Relaxed structures from a DFT study of Ti on Ga's site at the As core of the 30° Shockley partial in GaAs (F-43m)

They can include metastable forms and reference structures, such as a clean host or a free molecule. Learned potentials proposed many of the starting structures, and made any amorphous part.

The defect in the dipole's cell (As288Ga287Ti, charge -2, net moment 1 μB), relaxed in r2SCAN:
576
Lattice="21.4436 -19.6645 0.9696 20.3312 19.6645 -0.8532 0 0 16.0337" pbc="T T T"
As 12.49 9.403 -0.361
Ga 28.726 10.229 -0.284
As 17.194 6.129 -0.183
As 24.152 6.124 -0.152
Ga 19.511 6.938 -0.151
Ga 26.457 6.94 -0.205
As 19.487 9.392 -0.164
As 26.428 9.39 -0.208
Ga 14.823 10.21 -0.233
Ga 21.802 10.206 -0.157
As 14.852 12.673 -0.206
As 21.918 2.851 -0.071
Ga 17.265 3.675 -0.121
Ga 24.219 3.673 -0.097
As 21.804 12.659 -0.121
Ga 17.183 13.485 -0.131
Ga 24.114 13.476 -0.147
As 24.131 15.925 -0.073
Ga 15.206 0.407 0.05
Ga 22.033 0.399 0.044
As 17.245 15.941 -0.046
Ga 19.575 16.775 -0.017
As 12.964 -0.473 0.125
Ga 26.86 -2.856 0.236
Ga 12.992 -2.925 0.28
As 31.641 -3.581 0.393
Ga 10.735 -6.3 0.47
Ga 31.622 -6.064 0.492
As 10.757 -3.894 0.477
As 8.396 -7.006 0.6
Ga 6.098 -2.913 0.722
Ga 33.998 -2.805 0.86
As 6.119 -0.45 0.861
Ga 3.889 0.435 0.964
As 41.201 -0.426 1.104
Ga 38.92 0.411 1.162
As 4.176 2.882 1.179
As 34.16 -0.363 1.279
Ga 6.529 3.673 1.256
As 6.641 6.142 1.363
Ga 34.488 3.747 1.506
As 34.528 6.188 1.538
Ga 8.993 6.953 1.569
Ga 11.325 10.258 1.616
As 11.433 2.808 1.68
As 32.188 2.997 1.675
As 13.683 6.126 1.726
Ga 29.909 6.999 1.672
As 29.894 9.436 1.696
As 9.562 -0.608 1.779
Ga 13.733 3.657 1.79
As 27.622 6.136 1.791
Ga 16.004 6.939 1.805
As 16 9.4 1.784
As 22.963 9.39 1.843
Ga 18.322 10.211 1.838
Ga 25.272 10.207 1.806
As 25.267 12.655 1.838
As 18.439 2.856 1.911
As 25.382 2.857 1.911
Ga 20.745 3.671 1.92
Ga 27.678 3.681 1.85
As 20.68 6.124 1.861
Ga 22.991 6.938 1.853
As 18.339 12.668 1.875
Ga 20.658 13.487 1.895
As 30.041 -0.405 1.954
Ga 25.519 0.405 2.01
As 20.706 15.942 1.978
Ga 23.024 16.775 1.961
As 16.299 -0.419 2.099
As 23.221 -0.42 2.05
Ga 11.766 0.402 2.051
Ga 18.585 0.407 2.061
As 18.721 -16.789 2.208
Ga 21.034 -15.959 2.175
As 21.105 -13.503 2.249
As 21.046 -3.687 2.192
Ga 16.413 -2.87 2.211
Ga 23.356 -2.871 2.192
Ga 16.5 -12.671 2.311
Ga 23.429 -12.688 2.26
As 16.505 -10.222 2.335
As 23.452 -10.229 2.288
Ga 18.815 -9.407 2.29
Ga 25.779 -9.415 2.333
As 18.793 -6.956 2.274
As 25.768 -6.956 2.305
Ga 14.164 -6.162 2.345
Ga 21.104 -6.14 2.257
As 14.127 -3.714 2.297
As 28.05 -3.674 2.284
Ga 30.372 -2.818 2.32
Ga 28.093 -6.131 2.376
Ga 9.563 -2.993 2.408
Ga 32.168 0.657 2.376
As 30.441 -10.236 2.468
Ga 11.883 -9.448 2.461
As 11.873 -7.014 2.485
As 32.792 -6.928 2.532
Ga 7.24 -6.19 2.621
As 7.253 -3.751 2.677
Ga 35.134 -6.148 2.756
As 35.188 -3.69 2.843
Ga 7.426 0.408 2.76
Ga 37.544 -2.89 2.939
As 2.813 -0.426 2.974
Ga 0.537 0.419 3.034
As 37.783 -0.436 3.151
Ga 35.503 0.366 3.247
As 7.714 2.802 3.201
As 35.613 2.855 3.461
As 10.159 6.108 3.58
Ga 33.38 6.994 3.562
As 12.505 9.425 3.646
Ti 10.13 3.546 3.691
Ga 31.082 3.851 3.69
As 31.05 6.265 3.681
Ga 12.466 6.95 3.694
Ga 28.738 10.232 3.72
As 28.84 2.864 3.842
As 17.189 6.125 3.824
Ga 26.464 6.952 3.801
As 19.49 9.393 3.844
As 26.434 9.402 3.799
Ga 14.829 10.23 3.775
As 14.851 12.692 3.805
As 14.934 2.855 3.851
As 21.918 2.854 3.935
Ga 17.247 3.668 3.893
Ga 24.218 3.673 3.909
As 24.159 6.126 3.855
Ga 19.506 6.937 3.858
Ga 21.806 10.211 3.852
As 21.817 12.666 3.886
Ga 17.182 13.493 3.883
Ga 24.131 13.489 3.86
As 24.178 15.943 3.932
Ga 22.056 0.402 4.044
Ga 28.912 0.383 3.979
As 17.236 15.948 3.976
Ga 19.565 16.777 3.998
As 12.786 -0.442 4.144
As 19.764 -0.417 4.067
As 26.627 -0.419 4.058
Ga 15.08 0.408 4.067
As 22.174 -16.784 4.172
Ga 17.575 -15.965 4.231
Ga 24.509 -15.96 4.183
As 17.577 -3.69 4.218
As 24.531 -3.691 4.22
Ga 19.876 -2.868 4.185
As 17.64 -13.506 4.298
As 24.587 -13.502 4.264
Ga 19.952 -12.686 4.264
Ga 26.927 -12.694 4.328
As 19.968 -10.229 4.291
As 26.953 -10.226 4.349
Ga 22.286 -9.413 4.289
As 15.329 -6.964 4.341
As 22.268 -6.958 4.271
Ga 17.631 -6.14 4.279
Ga 24.588 -6.145 4.295
Ga 12.947 -2.884 4.285
Ga 26.848 -2.863 4.253
As 13.05 -10.237 4.441
Ga 15.351 -9.41 4.35
As 29.296 -6.927 4.407
As 31.658 -3.58 4.399
Ga 29.287 -9.403 4.457
Ga 10.689 -6.152 4.473
Ga 31.628 -6.064 4.499
As 10.655 -3.695 4.473
As 8.392 -6.99 4.607
Ga 6.166 -2.897 4.735
As 6.37 -0.442 4.836
Ga 34.038 -2.844 4.854
Ga 4.069 0.41 4.941
Ga 32.252 0.652 4.86
As 41.151 -0.424 5.135
Ga 38.865 0.413 5.206
As 4.228 2.869 5.208
Ga 6.59 3.653 5.228
As 34.374 -0.43 5.277
As 6.654 6.129 5.359
Ga 34.509 3.754 5.485
As 34.535 6.193 5.544
Ga 9.001 6.951 5.533
As 32.226 2.977 5.638
Ga 11.327 10.258 5.622
As 13.681 6.114 5.724
Ga 29.903 7.013 5.711
As 29.891 9.448 5.717
As 11.482 2.754 5.761
Ga 27.669 3.688 5.828
As 27.617 6.143 5.799
Ga 16 6.935 5.811
As 16 9.397 5.789
Ga 18.324 10.209 5.845
Ga 25.271 10.206 5.816
As 30.241 -0.349 5.948
As 18.439 2.857 5.919
As 25.375 2.858 5.92
Ga 13.755 3.642 5.856
Ga 20.746 3.67 5.928
As 20.681 6.123 5.868
Ga 22.991 6.938 5.858
As 22.962 9.39 5.851
As 18.345 12.666 5.879
As 25.265 12.653 5.851
Ga 20.665 13.489 5.899
Ga 18.583 0.406 6.047
Ga 25.48 0.405 6.047
As 20.722 15.944 5.978
Ga 23.042 16.783 5.958
As 16.295 -0.419 6.067
As 23.193 -0.422 6.075
As 18.712 -16.788 6.221
Ga 21.03 -15.959 6.188
As 21.039 -3.687 6.205
Ga 16.401 -2.869 6.209
Ga 23.349 -2.872 6.204
Ga 11.665 0.371 6.194
As 21.104 -13.503 6.26
Ga 16.505 -12.666 6.317
Ga 23.429 -12.684 6.269
As 16.506 -10.217 6.347
As 23.454 -10.225 6.296
Ga 18.814 -9.404 6.3
Ga 25.783 -9.411 6.341
As 18.789 -6.953 6.287
As 25.777 -6.949 6.313
Ga 14.158 -6.152 6.344
Ga 21.1 -6.14 6.268
As 14.111 -3.705 6.287
As 28.074 -3.655 6.289
Ga 30.4 -2.782 6.319
Ga 11.877 -9.431 6.446
As 11.862 -6.994 6.445
Ga 28.104 -6.118 6.383
As 30.443 -10.237 6.497
As 32.789 -6.928 6.546
Ga 7.238 -6.194 6.638
Ga 9.54 -2.963 6.563
As 7.244 -3.761 6.718
Ga 35.129 -6.146 6.776
As 35.174 -3.686 6.879
As 2.87 -0.418 6.927
Ga 7.424 0.418 6.924
Ga 37.526 -2.878 6.959
As 9.593 -0.6 7.007
Ga 0.585 0.418 7.002
As 37.701 -0.418 7.204
Ga 35.408 0.444 7.335
As 7.786 2.849 7.263
As 35.597 2.902 7.48
Ga 10.201 3.569 7.634
As 10.16 6.069 7.587
Ga 33.372 6.997 7.566
Ga 31.083 3.732 7.674
As 31.069 6.184 7.677
Ga 12.486 6.923 7.697
As 12.494 9.404 7.653
Ga 28.726 10.239 7.733
As 28.812 2.888 7.839
As 17.196 6.131 7.831
Ga 26.457 6.943 7.812
As 26.429 9.394 7.809
Ga 14.825 10.212 7.78
As 14.855 12.675 7.81
Ga 28.997 0.443 7.912
As 14.978 2.843 7.879
As 21.915 2.852 7.946
Ga 17.273 3.676 7.914
Ga 24.217 3.673 7.919
As 24.152 6.125 7.865
Ga 19.512 6.941 7.866
As 19.491 9.396 7.853
Ga 21.807 10.212 7.86
As 21.813 12.667 7.896
Ga 17.186 13.487 7.885
Ga 24.126 13.491 7.869
As 24.162 15.944 7.944
As 26.698 -0.407 8.033
As 17.251 15.942 7.971
Ga 19.583 16.776 7.999
As 19.727 -0.417 8.082
Ga 15.176 0.394 8.082
Ga 22.024 0.4 8.062
As 22.186 -16.785 8.175
Ga 17.577 -15.96 8.246
Ga 24.518 -15.962 8.186
As 17.558 -3.685 8.227
As 24.541 -3.684 8.225
Ga 19.861 -2.868 8.194
As 12.927 -0.464 8.161
As 17.64 -13.502 8.308
As 24.592 -13.503 8.267
Ga 19.953 -12.684 8.273
Ga 26.936 -12.705 8.324
As 19.971 -10.227 8.299
Ga 22.289 -9.411 8.296
As 15.312 -6.958 8.349
As 22.274 -6.955 8.277
Ga 17.617 -6.137 8.288
Ga 24.594 -6.14 8.3
Ga 12.963 -2.909 8.309
Ga 26.859 -2.855 8.253
As 13.03 -10.221 8.446
As 26.954 -10.234 8.356
Ga 15.338 -9.407 8.358
As 29.291 -6.926 8.421
As 31.641 -3.582 8.411
Ga 29.283 -9.4 8.47
Ga 10.728 -6.25 8.491
Ga 31.623 -6.065 8.511
As 10.719 -3.846 8.497
As 8.397 -6.996 8.618
Ga 6.132 -2.866 8.746
Ga 33.998 -2.806 8.878
As 6.221 -0.403 8.907
Ga 3.964 0.425 8.978
As 41.215 -0.425 9.118
Ga 38.93 0.411 9.178
As 4.232 2.878 9.214
As 34.158 -0.364 9.295
Ga 6.605 3.669 9.264
As 6.645 6.135 9.379
Ga 34.485 3.748 9.52
As 34.526 6.189 9.551
Ga 8.994 6.917 9.556
Ga 11.327 10.249 9.629
As 11.424 2.791 9.728
As 32.186 2.997 9.69
As 13.685 6.121 9.735
Ga 29.909 7.001 9.688
As 29.893 9.438 9.711
Ga 13.735 3.658 9.823
As 27.622 6.138 9.807
Ga 16.01 6.937 9.82
As 15.998 9.398 9.8
Ga 25.271 10.208 9.823
As 9.515 -0.606 9.94
As 18.446 2.854 9.937
As 25.383 2.858 9.926
Ga 20.751 3.67 9.942
Ga 27.679 3.682 9.866
As 20.68 6.123 9.878
Ga 22.991 6.938 9.87
As 22.962 9.391 9.86
Ga 18.322 10.211 9.854
As 18.34 12.668 9.891
As 25.266 12.656 9.856
Ga 20.661 13.489 9.91
As 30.04 -0.406 9.97
Ga 25.518 0.406 10.025
As 20.714 15.944 9.994
Ga 23.035 16.78 9.974
As 16.28 -0.421 10.13
As 23.22 -0.42 10.064
Ga 11.7 0.362 10.115
Ga 18.573 0.403 10.086
As 18.724 -16.79 10.225
Ga 21.038 -15.961 10.192
As 21.044 -3.687 10.205
Ga 16.401 -2.871 10.234
Ga 23.354 -2.871 10.207
As 21.108 -13.504 10.266
Ga 16.499 -12.669 10.326
Ga 23.433 -12.688 10.274
As 16.504 -10.221 10.348
As 23.452 -10.229 10.303
Ga 18.813 -9.406 10.304
Ga 25.779 -9.418 10.346
As 18.791 -6.954 10.287
As 25.768 -6.958 10.321
Ga 21.102 -6.139 10.271
As 14.11 -3.708 10.32
As 28.05 -3.673 10.302
Ga 30.371 -2.819 10.337
Ga 14.156 -6.155 10.369
Ga 28.092 -6.129 10.396
Ga 32.167 0.657 10.392
As 30.449 -10.262 10.496
Ga 11.877 -9.431 10.479
As 11.861 -6.993 10.506
Ga 9.55 -2.953 10.477
As 32.791 -6.935 10.551
Ga 7.237 -6.187 10.639
As 7.253 -3.752 10.703
Ga 35.133 -6.152 10.772
As 35.188 -3.693 10.859
Ga 7.532 0.399 10.903
Ga 37.544 -2.892 10.954
As 2.84 -0.42 10.982
Ga 0.557 0.417 11.045
As 37.782 -0.438 11.162
Ga 35.502 0.366 11.26
As 7.783 2.839 11.291
As 35.61 2.855 11.474
Ga 10.163 3.579 11.634
As 10.16 6.071 11.609
Ga 33.379 6.992 11.575
Ga 31.082 3.85 11.706
As 31.05 6.264 11.696
Ga 12.488 6.921 11.714
As 12.492 9.402 11.664
Ga 28.739 10.228 11.737
As 17.188 6.122 11.842
Ga 26.464 6.951 11.817
As 26.434 9.4 11.816
Ga 14.822 10.215 11.792
As 14.845 12.68 11.822
As 14.93 2.844 11.87
As 28.84 2.864 11.858
Ga 17.25 3.665 11.915
Ga 24.223 3.673 11.927
As 24.16 6.126 11.871
Ga 19.508 6.935 11.875
As 19.488 9.391 11.861
Ga 21.805 10.21 11.868
As 21.815 12.666 11.903
Ga 17.177 13.486 11.898
Ga 24.13 13.489 11.877
Ga 28.912 0.384 11.995
As 21.926 2.853 11.953
As 17.232 15.942 11.99
As 24.175 15.945 11.953
Ga 19.561 16.774 12.01
As 19.77 -0.421 12.08
As 26.627 -0.417 12.072
Ga 15.064 0.396 12.111
Ga 22.061 0.401 12.059
As 22.185 -16.784 12.186
Ga 17.571 -15.965 12.244
Ga 24.522 -15.959 12.192
As 17.579 -3.694 12.232
As 24.531 -3.691 12.234
Ga 19.878 -2.872 12.2
As 12.753 -0.44 12.212
As 17.639 -13.506 12.312
As 24.589 -13.501 12.28
Ga 19.951 -12.685 12.277
Ga 26.928 -12.694 12.343
As 19.967 -10.228 12.305
Ga 22.284 -9.412 12.303
As 22.267 -6.957 12.284
Ga 17.633 -6.144 12.294
Ga 24.587 -6.145 12.309
Ga 12.94 -2.886 12.32
Ga 26.846 -2.861 12.269
As 26.952 -10.227 12.365
Ga 15.352 -9.414 12.365
As 15.332 -6.97 12.353
As 29.297 -6.933 12.423
As 31.657 -3.583 12.415
As 13.05 -10.239 12.451
Ga 29.288 -9.412 12.473
Ga 10.685 -6.15 12.513
Ga 31.628 -6.068 12.516
As 10.646 -3.691 12.531
As 8.39 -6.995 12.623
Ga 6.163 -2.898 12.749
Ga 34.037 -2.846 12.87
As 6.345 -0.435 12.893
Ga 32.252 0.652 12.875
Ga 4.048 0.417 12.978
As 41.148 -0.425 13.139
Ga 38.862 0.412 13.215
As 4.237 2.876 13.22
As 34.373 -0.431 13.291
Ga 6.597 3.679 13.285
As 6.644 6.142 13.387
Ga 34.508 3.752 13.499
As 34.536 6.191 13.557
Ga 8.991 6.923 13.58
Ga 11.326 10.251 13.641
As 11.376 2.782 13.726
As 32.225 2.976 13.654
Ga 29.904 7.008 13.728
As 29.892 9.442 13.733
Ga 13.716 3.637 13.837
Ga 27.671 3.686 13.846
As 13.672 6.106 13.752
As 27.618 6.141 13.816
Ga 16.002 6.927 13.831
As 15.993 9.389 13.807
Ga 25.27 10.2 13.832
As 18.448 2.854 13.932
As 25.378 2.858 13.938
Ga 20.753 3.669 13.943
As 20.682 6.122 13.885
Ga 22.992 6.936 13.875
As 22.961 9.387 13.868
Ga 18.319 10.203 13.862
As 25.26 12.647 13.868
As 18.339 12.66 13.896
Ga 20.659 13.484 13.915
As 30.24 -0.349 13.964
As 20.709 15.939 13.993
Ga 23.025 16.778 13.972
As 16.315 -0.427 14.083
As 23.198 -0.423 14.09
Ga 18.599 0.403 14.061
Ga 25.484 0.404 14.063
As 18.707 -16.788 14.232
Ga 21.023 -15.957 14.194
As 21.043 -3.69 14.219
Ga 16.415 -2.878 14.227
Ga 23.352 -2.874 14.219
As 21.102 -13.501 14.273
Ga 16.506 -12.669 14.332
Ga 23.426 -12.679 14.282
As 23.451 -10.221 14.31
Ga 18.816 -9.407 14.316
As 18.792 -6.956 14.301
As 25.776 -6.947 14.328
Ga 21.102 -6.142 14.284
As 14.128 -3.721 14.298
As 28.073 -3.654 14.302
Ga 30.399 -2.782 14.334
Ga 11.619 0.373 14.27
As 16.508 -10.221 14.361
Ga 25.78 -9.409 14.356
Ga 14.168 -6.168 14.36
Ga 28.103 -6.116 14.396
As 30.448 -10.258 14.505
Ga 11.882 -9.449 14.462
As 11.874 -7.016 14.46
As 32.787 -6.933 14.561
Ga 9.531 -3.006 14.638
Ga 7.234 -6.212 14.652
As 7.229 -3.777 14.735
Ga 35.127 -6.15 14.793
As 35.172 -3.689 14.895
As 2.831 -0.421 14.944
Ga 37.523 -2.879 14.974
Ga 0.555 0.419 15.015
Ga 7.336 0.432 14.984
As 37.7 -0.419 15.216
As 9.51 -0.616 15.266
Ga 35.407 0.444 15.349
As 7.749 2.852 15.309
As 35.596 2.902 15.496
As 10.147 6.077 15.625
Ga 33.376 6.988 15.583
Ga 10.166 3.583 15.667
Ga 31.084 3.73 15.692
As 31.071 6.181 15.695
Ga 12.48 6.922 15.729
Ga 28.998 0.442 15.929
As 14.961 2.848 15.868
As 28.813 2.886 15.857
As 19.739 -0.419 16.096
As 26.699 -0.408 16.05
As 22.168 -16.784 16.181
Ga 24.494 -15.953 16.185
As 17.57 -3.692 16.243
As 24.542 -3.684 16.242
Ga 19.871 -2.87 16.21
Ga 17.575 -15.96 16.261
As 17.639 -13.503 16.325
As 24.585 -13.497 16.281
Ga 19.952 -12.684 16.289
As 19.971 -10.228 16.316
Ga 22.289 -9.411 16.314
As 22.274 -6.955 16.294
Ga 17.626 -6.143 16.304
Ga 24.594 -6.14 16.317
Ga 26.926 -12.694 16.357
As 26.95 -10.226 16.371
Ga 15.344 -9.416 16.375
As 15.322 -6.968 16.365
As 29.291 -6.924 16.428
As 13.036 -10.233 16.462
Ga 29.282 -9.397 16.476
